Calculated properties

compound & space group & functional & result & experimental value \\
\hline
TiSe$_2$ & P6$_3$/mmc, hexagonal & HSE06+D3 & calculated density 5.48 g/cc; ΔE vs. competing phases 132 meV per atom & TiSe2 (hexagonal, P-3m1): density 5.26 g/cm³ \\
LiHfS2 & R-3m & r2SCAN+rVV10 & calculated density 6.09 g/cc; ΔE vs. competing phases 36 meV per atom; cohesive energy 5.32 eV/atom; D(E$_F$) 0.29 per eV per atom & - \\
LuYAg$_2$ & Fm$\bar{3}$m, cubic & DFT (r2SCAN) & calculated density 8.66 g/cc; ΔE vs. competing phases 3 meV per atom; cohesive energy 3.86 eV/atom; D(E$_F$) 0.59 per eV per atom & - \\
SrBeAsH & P3m1 & DFT (r2SCAN) & calculated density 4.39 g/cc & - \\
MoRe$_2$B$_2$ & P4/mbm, tetragonal & DFT (r2SCAN) & calculated density 14.61 g/cc; ΔE vs. competing phases 238 meV per atom; cohesive energy 6.75 eV/atom; D(E$_F$) 0.51 per eV per atom & - \\
CsAgF6 & R-3m & r2SCAN+rVV10 & calculated density 4.24 g/cc; cohesive energy 2.71 eV/atom & - \\
YCu$_3$Te$_3$ & R$\bar{3}$, rhombohedral & r2SCAN+rVV10 & calculated density 6.71 g/cc; ΔE vs. competing phases 45 meV per atom; cohesive energy 4.06 eV/atom & YCu3Te3 (trigonal, P-3): density 6.3 g/cm³ (X-ray) \\
PrPt$_4$B & P6/mmm, hexagonal & r2SCAN+rVV10 & calculated density 15.72 g/cc; ΔE vs. competing phases -6 meV per atom; D(E$_F$) 0.29 per eV per atom & - \\
Tl$_6$UO$_{12}$ & R$\bar{3}$, rhombohedral & DFT (r2SCAN) & calculated density 10.18 g/cc; ΔE vs. competing phases 4 meV per atom; cohesive energy 4.03 eV/atom & - \\
ReTc$_3$ & P6$_3$/mmc, hexagonal & DFT (r2SCAN) & calculated density 13.91 g/cc; ΔE vs. competing phases 4 meV per atom; cohesive energy 6.58 eV/atom; D(E$_F$) 0.90 per eV per atom & - \\
Na$_5$Hg$_3$ & P6$_3$/mcm, hexagonal & r2SCAN+rVV10 & calculated density 5.61 g/cc; ΔE vs. competing phases 13 meV per atom; cohesive energy 1.17 eV/atom; D(E$_F$) 0.45 per eV per atom & - \\
KSrTa2O6 & P4/mmm & DFT-PBE & calculated density 7.35 g/cc; ΔE vs. competing phases -4 meV per atom; cohesive energy 6.55 eV/atom; D(E$_F$) 0.19 per eV per atom & - \\